First-principles data

Formula; Symmetry; Case; Functional; Remark; Result
InNbS2; P-6m2; -; r2SCAN; -; "phonon-limited resistivity at 300 K along the best direction in r2SCAN 66.87 μΩ cm; ratio of the highest to the lowest resistivity by direction in r2SCAN 1.09; phonon-limited resistivity at 77 K by Ziman's formula in r2SCAN 13.96 μΩ cm; rise of the phonon-limited resistivity with temperature at 300 K in r2SCAN 0.36 % per K; Drude lifetime of the electrons at 300 K in r2SCAN 7.0 fs; plasma energy in r2SCAN 3.14 eV"
LaPaN2Se; Amm2; -; r2SCAN; -; "density 7.67 g/cm³; energy above competing phases -27 meV/atom; cohesive energy 6.57 eV/atom"
CaI3(SCN); P21/m; -; r2SCAN+rVV10; -; volume 33 Å³ per atom
Cs3In4Sb4; I4/mmm; -; r2SCAN+rVV10; -; net magnetic moment 0.0 μB per atom
orthorhombic perovskite praseodymium cobaltate; -; spin-paired calculation; r2SCAN; 4f levels left out; calculated band gap 0.7 eV
ScZr; P-6m2; -; r2SCAN; -; net magnetic moment 0.1 μB per atom
GaTeCl; Pca21; -; an independent-particle absorption spectrum (r2SCAN+D4, shifted to HSE06's gap); -; "electronic permittivity by independent particles 5.39; spread of the onset of absorption between polarisations 0.23 eV; calculated height of the onset of absorption above the band gap 0.14 eV"
Hf6SbTe; C2; -; r2SCAN; -; volume 22 Å³ per atom